formula  method  remark  result
RuSe₂(100) grown on cubic SrZrO₃(100)  r2SCAN+rVV10 with HSE06 band edges  -  band offset VBM(RuSe₂) − VBM(SrZrO₃) 0.940 eV; band offset CBM(RuSe₂) − CBM(SrZrO₃) -2.68 eV
OsSi(110) grown on SrTiO₃(110)  r2SCAN+rVV10 with HSE06 band edges  -  band offset VBM(OsSi) − VBM(SrTiO₃) 3.18 eV; band offset CBM(OsSi) − CBM(SrTiO₃) 0.635 eV
KAs(001) grown on BaZrO₃(100)  r2SCAN+rVV10 with HSE06 band edges  -  band offset VBM(KAs) − VBM(BaZrO₃) 3.35 eV; band offset CBM(KAs) − CBM(BaZrO₃) 0.0131 eV
InSb(111)A grown on WS₂(0001)  r2SCAN+rVV10 with HSE06 band edges  -  band offset VBM(InSb) − VBM(WS₂) 1.04 eV; band offset CBM(InSb) − CBM(WS₂) -0.374 eV
Ca₂Ge(001) grown on rhombohedral Al₂O₃(011̄2)  r2SCAN+rVV10 with HSE06 band edges  -  band offset VBM(Ca₂Ge) − VBM(Al₂O₃) 5.21 eV; band offset CBM(Ca₂Ge) − CBM(Al₂O₃) -2.29 eV
ZnSe(110) grown on ThSe₂(001)  r2SCAN+rVV10 with HSE06 band edges  -  band offset VBM(ZnSe) − VBM(ThSe₂) -0.734 eV; band offset CBM(ZnSe) − CBM(ThSe₂) 0.556 eV
DyCl₃(010) grown on Sr₄P₂O(101)  r2SCAN+rVV10 with HSE06 band edges  4f levels left out  band offset VBM(DyCl₃) − VBM(Sr₄P₂O) -3.77 eV; band offset CBM(DyCl₃) − CBM(Sr₄P₂O) -0.889 eV
Pm-3m TlBr(110) on Fd-3m Si(100), fit 4  r2SCAN+rVV10 with HSE06 band edges  -  band offset VBM(TlBr) − VBM(Si) -1.44 eV; band offset CBM(TlBr) − CBM(Si) -0.706 eV